Calculated properties

At the DFT-r2SCAN level, an O atom (bonded to 2 In and 1 Zn; 3.04 Å from the defect) at an O vacancy holding one H (charge -1; as H on metal; the missing O was bonded to 2 Ga and 2 Zn; nearest metals Ga at 1.3 Å, Zn at 1.8 Å, Zn at 2.0 Å, Zn at 3.1 Å and Ga at 3.6 Å) in a-In–Ga–Zn–O with cation ratio In:Ga:Zn = 1:3:6 (remark: such values missed their lab check; a learned potential made the glass; metals trap two of the electrons, and in HSE06 such forms are almost never as stable as charge +1; includes a lasting rearrangement of the glass) shows a quadrupole coupling C_Q of ¹⁷O of -4.17 MHz and a field-gradient asymmetry η of 0.69. At the DFT-r2SCAN level, Si3N4 [P63/m] (β-Si3N4-type structure, in uniaxial strain normal to (0001), lateral lattice held) shows a volume change (at 18% tensile strain) of 18.0 %, a volume change (at 21% tensile strain) of 21.0 %, a volume change (at 24% tensile strain) of 24.0 %, a volume change (at 27% tensile strain) of 27.0 %, a volume change (at 30% tensile strain) of 30.0 % and a volume change (at 33% tensile strain) of 33.0 %.